trigonal KSrHg2Sb2 (potassium strontium mercury antimonide) (space group No. 164) by DFT (r2SCAN) → D_calc 6.51 g cm⁻³, energy relative to competing phases 61 meV per atom, cohesive energy 2.02 eV/atom, DOS at EF 0.35 per eV per atom